DFT results

Q: What does r2SCAN give for YAlN2 in P3121?
A: The maximum thickness-mode coupling k_t² for longitudinal bulk acoustic waves is 2.6 %, the largest d_33 over all crystal orientations is 6.3 pC/N, the largest e_33 over all crystal orientations is 1.10 C m⁻², the max. clamped-film piezoelectric constant e31,f is 1.60 C m⁻², the maximum piezoelectric voltage constant g_33 is 37.8 mV m/N and the (e31,f²/ε)_max is 16.5 GPa.

Q: What does r²SCAN+U+rVV10, with HSE06's ε∞ give for R-phase BFO?
A: The maximum thickness-mode coupling k_t² for longitudinal bulk acoustic waves is 28.4 %, the maximum piezoelectric voltage constant g_33 is 92.4 mV m/N, the (e31,f²/ε)_max is 37.3 GPa and the k²_max (thickness-shear mode) is 43.3 %.